Compound  System  Theory  Remark  Result
polar orthorhombic ZrO₂ (space group 29) with cation-site Y at 6.25% and compensating O vacancies on 1.56% of the O sublattice  (111) film, +2% biaxial strain, one Zr₃₀Y₂O₆₃ SQS  r2SCAN+rVV10  not checked against measurements  computed E_gap (counting any defect levels) 3.81 eV
monoclinic (P21/c) HfO2  clamped to the polar phase's (101) plane at 0% biaxial strain, in its own lowest orientation  HSE06 on r2SCAN+rVV10 geometries  not checked against measurements; the monoclinic phase is strongly distorted  computed E_gap 6.41 eV